First-principles data

With transition-state theory on HSE06-D3(BJ)//r2SCAN+rVV10, we obtain for the reaction O-H* + Ru(EtCp)2 → O-Ru(EtCp)* + EtCpH (Ru(EtCp)2 = bis(ethylcyclopentadienyl)ruthenium) at a full inhibitor layer of butyltrihydroxysilane (bound by Si(nBu)(OH)3 + H* → SiC4H11O2* + H2O; 2.8 per nm²), less one molecule per cell, on amorphous SiO₂ with 4.1 OH per 100 Å² of surface (1.45 nm² surface unit cell, gas-phase pressure of 10 Pa) (remark: not checked against measurements; an unconfirmed saddle; one patch of a glass that a learned potential made; the separated products may be too high; the slab has a lower form; with estimated vibrations) a log10(net TOF / s⁻¹) at 150 °C, without competing reactions of -19.4, a log10(net TOF / s⁻¹) at 250 °C, without competing reactions of -16.3 and a log10(net TOF / s⁻¹) at 350 °C, without competing reactions of -14.2.